{"formula": "wurtzite AlN", "sg": "P63mc", "case": "Li on Al's site next to Li on Al's site, charge -1, spin 1/2, about C1 symmetry, nucleus: N with 1 N at 1.40 Å, 2 Al at 1.93 to 1.94 Å and 1 Li at 2.03 Å, 1.4 Å from the atom with the most spin", "xc": "PBEsol on HSE06 geometries", "remark": "the ground state is unsure", "isotropic part of the nitrogen-14 hyperfine tensor [MHz]": 8.26, "¹⁴N anisotropic hyperfine constant b (A∥ = a + 2b) [MHz]": 17.8, "net spin within the atom's Voronoi cell [electrons]": 0.353}
{"formula": "SiHCl3 adsorbed on Si-terminated PtSi(011) (axes b < a < c) precovered with 3.8 CH2CHCH2 per nm²", "case": "1.58 nm² cell", "xc": "optB88-vdW//rev-vdW-DF2", "remark": "the same calculation in rev-vdW-DF2 missed its lab check on clean surfaces", "energy of adsorption (negative = exothermic) [eV]": -0.60, "change in adsorption energy relative to the clean surface (positive = weaker binding) [eV]": -0.10}
{"formula": "amorphous GaZnO_x (Ga/Zn = 1/1)", "case": "O atom (bonded to 4 Zn; 3.13 Å from the defect) at an O vacancy holding two H (charge 0; as two H on metals; the missing O was bonded to 2 Ga and 1 Zn; nearest metals Ga at 1.8 Å, Zn at 2.0 Å, Zn at 3.0 Å, Zn at 3.1 Å and Ga at 3.2 Å)", "xc": "DFT (r2SCAN)", "remark": "not checked against measurements; a learned potential made the glass; includes a lasting rearrangement of the glass; with the core hole its sign may differ", "initial-state oxygen 1s core-electron binding energy minus its mean value in the film without defects [eV]": -0.49, "O 1s binding energy shift in the initial-state approximation, relative to the same atom without the defect [eV]": 0.08}
{"formula": "a shorted capacitor of polar (Pca21) Hf0.5Zr0.5O2 (001) between Ti-ended TiN(111) electrodes", "case": "8 cation planes thick, ordered alloy, rock-salt TiN strained to fit the film, abrupt single-domain model, polarization counted from cubic fluorite, with V in place of all the outermost cations and 1/2 O added for each outermost cation at its top interface, polarized toward the top interface", "xc": "PBEsol with a finer k-mesh on r2SCAN+rVV10 geometries", "remark": "the same calculation in HSE06 missed its lab check; sensitive to spin", "electron injection barrier at the electrode from which the polarization points away [eV]": 0.87, "Schottky barrier for electrons Φ_Bn (P toward the contact) [eV]": 1.66, "hole barrier Φ_h at the interface with negative bound polarization charge [eV]": 3.19, "hole barrier Φ_h at the interface with positive bound polarization charge [eV]": 2.40}